Calculated properties

A Si-for-Sn substitution in inverse spinel Zn<sub>2</sub>SnO<sub>4</sub> (P4<sub>1</sub>22, #91) was studied in r²SCAN, where its net atomic charge of Si from Bader analysis, defect charge state 0 equals 3.29 e.
Interstitial Si in GaAl3P4 (P-43m) (an ordered alloy) was studied in r²SCAN, where its net atomic charge of Si from Bader analysis, defect charge state +2 equals 0.68 e, its net atomic charge of Si from Bader analysis, defect charge state 0 equals 0.55 e and its net atomic charge of Si from Bader analysis, defect charge state -1 equals 0.46 e.